Calculated properties

## Ge2 Ir1 Pt1 (100) surface [Pmn2_1], slab thickness = 3.7 Å
r2SCAN results
DOS within ~0.2 eV of EF: 0.649 states/eV per atom